Calculated properties

| crystal | case | functional | remark | in-plane infrared intensity Ix + Iy per cell [km/mol] |
|---|---|---|---|---|
| amorphous SiO2 with 4.1 OH/nm² | band of the O-C stretch of CH3 bonded to O (mixed with the bend of OH bonded to Si; the highest in wavenumber of 3 such; one mode per cell) at the reacting site before the step O-H* + O-Hf(OMe)3* → (O)2Hf(OMe)2* + MeOH (earlier: Hf(OMe)4 monomer binds at O-H and loses OMe as MeOH), simulation cell of 1.5 nm² | GGA-PBEsol | not checked against measurements; one small patch, and a learned potential made the glass; rough, from few k-points | 260 |